DFT results

r2SCAN+rVV10 and PBEsol+U gives Mg5MnSb4 (P3m1) an elastic constant (C11) of 83.2 GPa, an elastic constant (C12) of 41.3 GPa, an elastic constant (C13) of 24.6 GPa, an elastic constant (C33) of 89.6 GPa, an elastic constant (C44) of 17.9 GPa and an elastic constant (C14) of -4.5 GPa. r²SCAN gives Hf2ZrNi4Bi4 (I-42m) an elastic constant (C11) of 195 GPa, an elastic constant (C12) of 65.1 GPa, an elastic constant (C13) of 63.3 GPa, an elastic constant (C33) of 188 GPa, an elastic constant (C44) of 55.1 GPa and an elastic constant (C66) of 59.2 GPa. r2SCAN+U and HSE06 predicts that Ba4Mn3O7(BO3) (Amm2) has an elastic constant (C44) of 52.6 GPa, an elastic constant (C55) of 64.1 GPa and an elastic constant (C66) of 66.3 GPa. r2SCAN+rVV10 and r2SCAN gives Hg3BeTe4 (I-42m) an elastic constant (C11) of 62.5 GPa, an elastic constant (C12) of 40.1 GPa, an elastic constant (C13) of 40.2 GPa, an elastic constant (C33) of 61.2 GPa, an elastic constant (C44) of 23.9 GPa and an elastic constant (C66) of 25.3 GPa. r²SCAN predicts that CdSeO4 (Pmn21) has an elastic constant (C11) of 123 GPa, an elastic constant (C12) of 48.3 GPa, an elastic constant (C13) of 57.9 GPa, an elastic constant (C22) of 74.9 GPa, an elastic constant (C23) of 27.3 GPa and an elastic constant (C33) of 88.7 GPa. r2SCAN+rVV10 and r2SCAN gives BaAgAuSnSe4 (C2) an elastic constant (C46) of -3.2 GPa. r²SCAN gives ZnBeS2 (Pna21) an elastic constant (C44) of 42.4 GPa, an elastic constant (C55) of 41.1 GPa and an elastic constant (C66) of 49.7 GPa. r²SCAN gives Zn2GaSbO6 (R3) an elastic constant (C11) of 358 GPa, an elastic constant (C12) of 168 GPa, an elastic constant (C13) of 127 GPa, an elastic constant (C33) of 297 GPa, an elastic constant (C44) of 76.9 GPa and an elastic constant (C14) of 8.6 GPa. r²SCAN predicts that SrGa2O4 (P21) has an elastic constant (C46) of 0.7 GPa. r²SCAN predicts that AgCd2AlO4 (I-42m) has an elastic constant (C11) of 147 GPa, an elastic constant (C12) of 119 GPa, an elastic constant (C13) of 105 GPa, an elastic constant (C33) of 109 GPa, an elastic constant (C44) of 29.2 GPa and an elastic constant (C66) of 34.5 GPa. r²SCAN gives SrTaO2N (Cc) an elastic constant (C46) of 43.2 GPa. r²SCAN gives Li2O2 (P-6m2) an elastic constant (C11) of 177 GPa, an elastic constant (C12) of 67.0 GPa, an elastic constant (C13) of -7.4 GPa, an elastic constant (C33) of 266 GPa and an elastic constant (C44) of 12.1 GPa. r2SCAN+rVV10 and r2SCAN predicts that CaAg2SnS4 (I-42m) has an elastic constant (C11) of 70.5 GPa, an elastic constant (C12) of 63.9 GPa, an elastic constant (C13) of 48.5 GPa, an elastic constant (C33) of 43.9 GPa, an elastic constant (C44) of 13.0 GPa and an elastic constant (C66) of 11.1 GPa. r²SCAN predicts that Na3MoO3F3 (R3) has an elastic constant (C11) of 93.8 GPa, an elastic constant (C12) of 39.3 GPa, an elastic constant (C13) of 32.5 GPa, an elastic constant (C33) of 71.3 GPa, an elastic constant (C44) of 28.2 GPa and an elastic constant (C14) of 2.2 GPa. r²SCAN gives Cu3VTe2S2 (Cmm2) an elastic constant (C44) of 20.3 GPa, an elastic constant (C55) of 19.4 GPa and an elastic constant (C66) of 27.7 GPa. r²SCAN predicts that Cu2ZnGeSe2S2 (Fmm2) has an elastic constant (C44) of 43.7 GPa, an elastic constant (C55) of 46.3 GPa and an elastic constant (C66) of 20.1 GPa.